DD-r2SCANH gives neutral antisite cesium on the strontium sublattice (Cs_Sr) in tetragonal Cs2SrMgBi2 (space group P-4m2, No. 115) (24-atom cell) a calculated largest energy gap near the Fermi level of 0.518 eV, a calculated E_LUMO − E_HOMO of 0.000 eV, a cell spin magnetic moment of 1 Bohr magnetons and a largest atomic spin magnetic moment of 0.158 Bohr magnetons. r2SCAN predicts that tin substituting for titanium (Sn_Ti) (site 3 of 4) in rhombohedral Hf3Ti4CN6 (space group R3m, No. 160) (8.33% Sn) has a length of lattice vector a of 3.126 Å, a lattice constant c of 53.17 Å, a mean dopant-site bond length (CN = 6) of 2.177 Å and a relative change in mean atomic volume of 1.529 %. r2SCAN gives the (11-20) surface of Sr2LaRh (space group R3m) (4.1 Å film) (remark: doubtful: the cells may differ in a second way, such as a distortion that only some of them made, so their differences needn't come from the stated change) an average DOS within approximately ±0.2 eV of the Fermi level of 1.230 states/eV per atom. optB88-vdW gives the (10-10) surface of Hf6GaP2 (space group P-62m) (18.5 Å film) an average DOS within approximately ±0.2 eV of the Fermi level of 0.649 states/eV per atom. r2SCAN gives zirconium substituting for tantalum (Zr_Ta) (next to 2 Ir and 6 W) in orthorhombic Ta4W3Ir (space group Pmmm, No. 47) (1 in 16) an average DOS within approximately ±0.4 eV of the Fermi level of 0.510 states/eV per atom. r2SCAN gives zirconium substituting for titanium (Zr_Ti) in orthorhombic perovskite calcium titanium oxide (1 in 8) a length of lattice vector a of 5.501 Å, a b-axis lattice constant of 7.670 Å, a lattice constant c of 5.392 Å, a mean dopant-site bond length (CN = 6) of 2.064 Å and a relative change in mean atomic volume of 2.106 %. rev-vdW-DF2 predicts that a 2D sheet of triclinic VNICl3 (space group P-1, No. 2) (1 layer) has a conduction band minimum below the vacuum level of 5.42 eV. r2SCAN predicts that a neutral Ru-on-Co antisite (site 2 of 2) in MoRu4Co3 (space group Cmm2) (32-atom cell, from the pure elements) (remark: doubtful) has an E_f of -0.55 eV.